DFT-PBEsol run on Hf4CN (space group I-4m2, #119), biaxial ε_∥ = -1.5%, (001) plane finished: lattice constant a = 4.407 Å, lattice constant c = 9.479 Å, density = 13.35 g/cm³, mean distance to the nearest neighbour = 2.208 Å, shortest distance from C to its first shell of neighbours = 2.208 Å, longest distance from C to its first shell of neighbours = 2.237 Å